* Ni2SnTi2(1 0 0) (P42/mnm), 13.5 Å thick: HISS density of states within about 0.2 eV of the Fermi level 0.387 states/eV per atom
* GePbC (P-3m1), (11-20) surface, 3.9 Å film: LDA work function 4.72 eV
* ordered PtSe1.5Te0.5 (P1), neutral point defect V(Pt) (next to 4 Se and 2 Te), 36-atom simulation cell: r2SCAN+D3(BJ) density of states within about 0.4 eV of the Fermi level 0.254 states/eV per atom
* HKO3Se (P-1): HSE06 formation energy -1.21 eV per atom [measured: HKO3Se (phase not stated): formation enthalpy = -773.49 kJ/mol (polycrystal, 298.15 K, solution calorimetry)]
* 9R Li(0001) (R-3m), 22.3 Å thick: PBEsol density of states within about 0.2 eV of the Fermi level 0.509 states/eV per atom
* AgAl5Co4(1 1 0) (P4/mmm), 8.0 Å thick: HSE06 (remark: doubtful: it includes the strain energy of another functional's geometry) surface energy 2.13 J/m²
* Br6In2KSc (R3): r2SCAN lattice constant a 8.021 Å, lattice constant c 19.26 Å
* Cu2SSe2Sn (Cmc21): PET-OMat-S (machine-learned potential) volume 22.8 Å³ per atom